Calculated properties

Within PBEsol, ScInAl$_{2}$N$_{4}$ (space group P3m1) is found to have a lattice constant a of 3.308 Å, a lattice constant c of 10.65 Å, a density of 4.439 g/cm³, a mean distance to the nearest neighbour of 1.948 Å, a shortest distance from In to its first shell of neighbours of 2.084 Å and a longest distance from In to its first shell of neighbours of 2.198 Å.
Within PBEsol, CrPtF$_{6}$ (space group P$\bar{1}$) (non-spin-polarized) is found to have a lattice constant a of 4.833 Å, a lattice constant b of 5.429 Å, a lattice constant c of 5.204 Å, a density of 5.321 g/cm³ and a mean distance to the nearest neighbour of 1.840 Å.